Calculated properties

According to rev-vdW-DF2, Al(C2H5)3 on the Al-terminated RuAl(100) surface with a precoverage of 3.1 Cp per nm² (supercell area of 1.61 nm²) has a r(Al–C) within the adsorbate of 1.99 Å and a maximum C-C bond length within the adsorbate of 1.54 Å.